DFT results

We ran r²SCAN on KGeP (No. 160) and found that its mean electron mass is 0.32 m_e. We ran PET-OMAD-S (machine-learned potential) on Ta₃W₅ (No. 119) (remark: without LO-TO splitting) and found that its top optical phonon is 202 cm-1. When Rb₂AuCl (No. 63) (uniaxial strain ε = -2.4% along [010]) is calculated with HSE, the longest distance from Au to its first shell of neighbours is 3.013 Å and the mean transverse strain is 0.577 %. When AuCuGa₂Te₄ (No. 121) is calculated with r²SCAN, the calculated band gap is 0.00 eV. We ran r²SCAN on Mo₂MnVPt₄ (No. 65) (remark: doubtful) and found that its calculated band gap is 0.00 eV. We ran SevenNet-l3i5 (machine-learned potential) on CdCoCu₄O₆ (No. 25) (remark: not the ground state) and found that its bulk modulus is 69 GPa. When HfS (No. 109) is calculated with HSE (remark: without LO-TO splitting), the top optical phonon is 363 cm-1. We ran HSE on ordered Hf₀.₅Zr₁.₅Hg (No. 99) (with the lattice vectors of HfZr₃Pt₂) and found that its density of states within about 0.2 eV of the Fermi level is 0.626 states/eV per atom. We ran r²SCAN on Cd₂SnSiN₄ (No. 82) (with the lattice vectors of Zn₂SnSiN₄) and found that its lowest optical phonon at the zone centre (negative if imaginary) is 90.37 cm⁻¹, its mean electronic relative permittivity is 5.697 and its long-wavelength refractive index (mean over directions) is 2.387. When YCoAl₅ (No. 123) is calculated with GGA-PBEsol, the volume is 16.8 Å³/atom. We ran GGA-PBEsol on ScMnNi₂ (No. 123) (remark: doubtful: it relaxed to a cell whose proportions differ from the given one's by over 8%) and found that its volume is 13.1 Å³/atom. We ran r²SCAN on ordered In₀.₂₅Al₀.₇₅N (No. 6) (+1% biaxial strain parallel to (010)) and found that its calculated band gap is 2.46 eV. We ran PET-OMAD-S (machine-learned potential) on ordered HgS₀.₂₅Se₀.₇₅ (No. 156) and found that its lowest optical phonon at the zone centre (negative if imaginary) is 17.80 cm⁻¹. When YScAg₄ (No. 12) ((010) in-plane biaxial strain of +1.5%, no out-of-plane cell relaxation) is calculated with SevenNet-0 (machine-learned potential), the energy relative to the unstrained cell is 4.456 meV/atom and the mean in-plane stress, positive in tension is 2.214 GPa. When Sn7Se5Te2 (R-3m) (+6.75% shear strain between [11-20] and [0001]) is calculated with SevenNet-0 (machine-learned potential) (remark: without LO-TO splitting), the top optical phonon is 160 cm-1. When VCu₂ (No. 71) is calculated with PBEsol+SOC, the density of states within about 0.2 eV of the Fermi level is 0.685 states/eV per atom. When trigonal BaSi2 (P-3m1) (-1.5% biaxial strain in the (11-20) plane) is calculated with LDA, the density of states within about 0.2 eV of the Fermi level is 0.346 states/eV per atom and the Drude plasma energy (mean over directions) is 3.921 eV. When unstrained In2O3 (Ia-3) is measured, the electronic permittivity is 4.5 and the refractive index is 2.1. We ran GGA-PBEsol on In2O3 (Pbcn) (+0.75% uniaxial strain along [010]) (remark: doubtful) and found that its mean electronic relative permittivity is 5.455 and its long-wavelength refractive index (mean over directions) is 2.336. We ran GGA-PBEsol on WNbMo₆ (No. 38) and found that its bulk modulus is 273 GPa. We ran PET-MAD-S 1.6 (machine-learned potential) on CaMg₂Ag₂ (No. 139) (remark: without LO-TO splitting) and found that its top optical phonon is 282 cm-1. We ran rVV10 on Sn₃S₂Se₄ (No. 164) (remark: without LO-TO splitting) and found that its top optical phonon is 294 cm-1. When BaAl₃Si (No. 107) is calculated with PET-MAD-S 1.6 (machine-learned potential), the shear modulus (Hill average) is 37.89 GPa, the Young's modulus (Hill average) is 93.94 GPa, the elastic constant C11 is 94.72 GPa, the elastic constant C12 is 38.96 GPa, the elastic constant C13 is 43.63 GPa and the elastic constant C33 is 99.85 GPa. We ran r²SCAN on Mg₃ZnO₂S₂ (No. 5) and found that its static permittivity is 7.5. We ran r²SCAN on Sc₃ZrCu₂ (No. 123) (+1.2% biaxial strain parallel to (001)) and found that its strain normal to the (001) plane is -1.074 %. When ordered Zr₄Al₀.₅Ga₀.₅ (No. 83) is calculated with r²SCAN, the density of states within about 0.2 eV of the Fermi level is 1.175 states/eV per atom. When BeHgS2 (P-4m2) (-1.5% uniaxial strain along [001]) is calculated with HSE, the calculated smallest direct gap is 2.036 eV. When Cd₃STe₂ (No. 44) (-2% biaxial strain parallel to (001)) is calculated with Stillinger-Weber (force field), the energy relative to the unstrained cell is 5.457 meV/atom and the mean in-plane stress, positive in tension is -1.424 GPa. We ran r²SCAN on Hf₂ZrTi₆CN₂ (No. 8) and found that its volume is 15.2 Å³/atom. When Fe₂O₅ (No. 12) is calculated with GGA-PBEsol (remark: not the ground state), the net moment is 0.53 μB/atom. We ran MS-B86bl on Mo2Cr3Fe (R-3m) (at 4 GPa) and found that its density of states within about 0.2 eV of the Fermi level is 1.304 states/eV per atom. When Na₂SnTeO₆ (No. 146) (uniaxial strain ε = +2% along [0001]) is calculated with GGA-PBEsol (remark: without LO-TO splitting), the top optical phonon is 648 cm-1. When ScInAlN3 (P3m1) (-1.5% uniaxial strain along [1-100]) is calculated with r²SCAN, the calculated smallest direct gap is 2.581 eV.